Calculated properties

| Formula | Case | Method | Remark | Anion vertical detachment energy [eV] |
|---|---|---|---|---|
| gaseous SiCl2(NMe2)2 | name: dichlorobis(dimethylamino)silane | CCSD(T)//ωB97X-D3(BJ) | not checked against measurements; the ion is at best metastable | 1.92 |